With r²SCAN, we obtain for an In atom (bonded to 7 O; to 6 O without the defect; 2.63 Å from the defect) at interstitial H (charge -1; as a hydroxyl; nearest metals In at 2.6 Å, In at 2.6 Å, Ga at 2.8 Å, Ga at 2.9 Å and In at 2.9 Å) in a-InGaO (In:Ga = 2:1) (remark: such values missed their lab check, which had only other elements; a learned potential made the glass; it may ionize in a larger cell; metals trap two of the electrons, and in HSE06 such forms are almost never as stable as charge +1; includes a lasting rearrangement of the glass; the sign means little, as η is near 1) a quadrupole coupling C_Q of ¹¹⁵In of 152 MHz and a field-gradient asymmetry η of 0.97.